Calculated properties

Calculations on the (100) surface of Mn3SbN [P-4m2] with r²SCAN yield a specific surface energy of 0.88 J/m2.